crystal	space group	system	functional	remark	result	expt.
ordered Ba0.5Sr0.5ZrO3	R3m	-	BEEF-vdW	-	average volume per atom 15 Å3/atom	-
Ni3Pb	Pm-3m	-	BLYP	-	DOS near E_F (about ±0.2 eV) 0.802 states/eV per atom; mean Fermi velocity ⟨v_F⟩ 1.165 10⁵ m/s	-
C8H10P2	P2_1/c	2 GPa	r²SCAN+D3(BJ)	doubtful	harmonic average of the effective mass of holes over crystal directions 2.633 m₀	-
Sr2Mg2SiGe	P4mm	-	GGA-PBEsol	-	average volume per atom 25 Å3/atom	-
In2Al2NAs3	P-4m2	-	GFN1-xTB (tight binding)	-	average volume per atom 21 Å3/atom	-
MoB3	R-3m	-	rSCAN	-	DOS near E_F (about ±0.2 eV) 0.114 states/eV per atom	-
Cs2Ag2HfS4	C222	-	HSE	-	average electron effective mass 0.36 m₀	-
K4ThO4	C2/m	-	r²SCAN	-	Θ_D (elastic) 246.3 K	-
Mn3Fe2Ni	P3m1	-	GGA-PBEsol	without LO-TO splitting	highest phonon wavenumber at q = 0 (without LO–TO splitting) 292 cm⁻¹	-
TeAsI	P2_1/m	-	DFT-LDA	-	calculated electronic band gap 0.9 eV	-
Pd4In3	R-3	uniaxial [1-100] strain of +1.5%	HSE	-	average volume per atom 17 Å3/atom	-
LaZrPd6	P4/mmm	+0.75% uniaxial strain along [100]	WC	-	DOS near E_F (about ±0.2 eV) 0.186 states/eV per atom	-
In6N2P3Sb	Pm	biaxial ε_∥ = +0.5%, (010) plane	r²SCAN	-	a 5.715 Å; lattice constant b 3.967 Å; unit cell dimension c 12.32 Å; density 5.541 g/cc; average nearest-neighbor distance 2.369 Å; minimum distance from Sb to its nearest neighbors 2.755 Å	-
rutile-type WO2	-	-	r²SCAN	-	a 4.979 Å; unit cell dimension c 2.686 Å; density 10.77 g/cc; average nearest-neighbor distance 1.970 Å; minimum distance from W to its nearest neighbors 1.970 Å; first-shell W bond distance (max.) 2.052 Å	WO2 (δ, P21/c): density 10.82 g/cm³ (theoretical (X-ray) density)
C6H12N4O8Si	P-1	-	MACE-MPA-0+D3(BJ) (machine-learned potential)	doubtful: it relaxed to a cell whose proportions differ from the given one's by over 8%	lowest optical phonon frequency at Γ (imaginary shown as negative) 17.85 cm⁻¹	-
W2Ru5Ni	Amm2	biaxial ε_∥ = +2%, (001) plane	HSEsol	doubtful: the average over energy may be far from the value at the Fermi level itself, and can even change the other way	DOS near E_F (about ±0.2 eV) 0.455 states/eV per atom	-
Zr6FeGaSn	P-6	biaxial ε_∥ = -3%, (0001) plane	PBEsol+SOC	-	calculated electronic band gap 0.0 eV	-
NpNi2Si2	I4/mmm	+2.25% biaxial strain in the (110) plane	GGA-PBEsol	-	average volume per atom 15 Å3/atom	-
Nb2Rh2In	I4/mmm	-	HSE	doubtful: it relaxed to a cell whose proportions differ from the given one's by over 8%	DOS near E_F (about ±0.2 eV) 0.442 states/eV per atom	-
Cr2TaMoC4	Pmm2	uniaxial [010] strain of -0.75%	N12	-	DOS near E_F (about ±0.2 eV) 0.502 states/eV per atom	-
CsK2AsO4	I-42m	-	DFT-LDA	doubtful	harmonic average of the effective mass of holes over crystal directions 3.528 m₀	-
TaRu2Al6	Fmmm	-	PET-OMat-S (machine-learned potential)	without LO-TO splitting	highest phonon wavenumber at q = 0 (without LO–TO splitting) 389 cm⁻¹	-
Ga5Sb3N7As	P3m1	-	DFT-LDA	-	calculated electronic band gap 0.0 eV	-
Ga4Al3As7	R3	-	SOGGA	-	average volume per atom 23 Å3/atom	-
Ni2CuSn	Fm-3m	+1.5% shear deformation between [110] and [001]	HSEsol	-	calculated electronic band gap 0.0 eV	-
Ba2Sc2O5	P4/mmm	3 GPa	HSE	-	calculated lowest direct bandgap 3.015 eV	-
C7H6FN3O4S2	P1	+2.4% (001) biaxial strain, out-of-plane dimension fixed	HSE06+BSE	-	binding energy of the lowest zero-momentum exciton 1.794 eV; E_opt (first bright exciton) 3.172 eV; n(589 nm) with excitonic effects 1.840	-
SrCu2S2	I4/mmm	-	GGA-PBEsol	-	lowest optical phonon frequency at Γ (imaginary shown as negative) 82.04 cm⁻¹	-
ZnAu2Ga	P6_3/mmc	10 GPa	r²SCAN	-	average volume per atom 16 Å3/atom	-
Sr2PdH4	I4/mmm	-	HSE	-	calculated lowest direct bandgap 1.972 eV	-
Cs2RbTaS2Se2	Cmm2	-	PET-OMat-S (machine-learned potential)	-	average volume per atom 39 Å3/atom	-
ordered CuInSi0.5Ge0.5Se4	C2	-	B3PW91	-	calculated lowest direct bandgap 2.193 eV	-